Calculated properties

| Formula | Theory | Remark | Result | expt. |
|---|---|---|---|---|
| ZnSe(110) (F4̄3m)/Ge(110) (Fd3̄m) heterointerface | HSE06 | - | valence band offset ΔEv (positive if lower in Ge) -1.55 eV | the interface of Ge with ZnSe: valence band offset = 1.52 eV (Ge's edge is the higher) |
| InNbO₄(010) (P2/c)/AlF₃(011̄2) (R3̄c) heterointerface | r2SCAN+rVV10 with HSE06 band edges | - | valence band offset ΔEv (positive if lower in AlF₃) 2.66 eV; conduction band offset ΔEc (positive if lower in AlF₃) -3.22 eV | - |
| P-1 In4Sn3O12(01-1) on P-3m1 SrMg2N2(0001) | r2SCAN+rVV10 with HSE06 band edges | - | valence band offset ΔEv (positive if lower in SrMg₂N₂) -2.29 eV; conduction band offset ΔEc (positive if lower in SrMg₂N₂) -2.46 eV | - |
| ThCu₂P₂(0001) (P3̄m1)/AlP(111)A (F4̄3m) heterointerface | r2SCAN+rVV10 with HSE06 band edges | - | valence band offset ΔEv (positive if lower in AlP) 0.70 eV; conduction band offset ΔEc (positive if lower in AlP) -1.22 eV | - |
| MgB₇(001) (Imma)/BaBiO₃(001) (C2/m) heterointerface | r2SCAN+rVV10 with HSE06 band edges | - | valence band offset ΔEv (positive if lower in BaBiO₃) 0.11 eV; conduction band offset ΔEc (positive if lower in BaBiO₃) 1.68 eV | - |
| Pm-3m SrTiO3(100) on Fd-3m Si(100) | r2SCAN+rVV10 with HSE06 band edges | this method missed its lab check | valence band offset ΔEv (positive if lower in Si) -2.77 eV; conduction band offset ΔEc (positive if lower in Si) -0.55 eV | the interface of Si with SrTiO3: valence band offset = 2 eV (Si's edge is the higher, film, epitaxial SrTiO3 on n-type Si(001), XPS), conduction band offset = 0 eV (in size, photoemission) |
| Bi₂GeO₅(100) (Cmc2₁)/HfSe₃(001) (P2₁/m) heterointerface | r2SCAN+rVV10 with HSE06 band edges | - | valence band offset ΔEv (positive if lower in HfSe₃) -2.15 eV | - |
| BaMg₂P₂(0001) (P3̄m1)/WS₂(0001) (P6₃/mmc) heterointerface | r2SCAN+rVV10 with HSE06 band edges | - | valence band offset ΔEv (positive if lower in WS₂) 0.96 eV; conduction band offset ΔEc (positive if lower in WS₂) 1.21 eV | - |